DFT results

B2 TaRu (#221) / DFT (PBE) (remark: doubtful: the cell is unstable against strain in DFT) / elastic constant C11 123.5 GPa / elastic constant C12 319.2 GPa / elastic constant C44 81.66 GPa
Ba2NbSnO6 (#123) / SevenNet-l3i5 (machine-learned potential) / elastic constant C44 68.51 GPa / Poisson's ratio (Hill average) 0.237 / longitudinal speed of sound in a polycrystal 5.677 km/s / transverse speed of sound in a polycrystal 3.334 km/s / elastic Debye temperature 448.4 K